DFT results

With PBE, we obtain for a (10-10)-oriented surface of trigonal AlN3Sc2 (space group P-3m1) (10.8-Å-thick slab) a surface energy of 2.87 J/m². With PBEsol, we obtain for a (11-20)-oriented surface of trigonal SSeTe2Zn4 (space group P3m1) (10.2-Å-thick slab) a surface energy of 0.24 J/m². With PBE, we obtain for the (10-10) surface of hexagonal FeGe (space group P6/mmm) (14.3 Å film) a surface energy of 1.44 J/m². Calculations on a (11-20)-oriented surface of rhombohedral AlGaP2 (space group R3m) (3.9-Å-thick slab) with r2SCAN (remark: doubtful: it includes the strain energy of another functional's geometry) yield a surface energy of 0.76 J/m². With MACE-MPA-0 (machine-learned potential), we obtain for a (110)-oriented surface of half-Heusler CoMnSb (8.2-Å-thick slab) a surface energy of 1.13 J/m². Calculations on a (001)-oriented surface of monoclinic GeO4Si (space group C2) (12.7-Å-thick slab) with PBEsol yield a surface energy of 1.27 J/m². Calculations on a (010)-oriented surface of orthorhombic CuSn4 (space group Ccce) (18.1-Å-thick slab) with PBE+D3(BJ) (remark: doubtful: it includes the strain energy of another functional's geometry) yield a surface energy of 0.62 J/m². Calculations on a (11-20)-oriented surface of delta1-MoN (4.3-Å-thick slab) with LDA (remark: doubtful: it includes the strain energy of another functional's geometry) yield a surface energy of 2.69 J/m².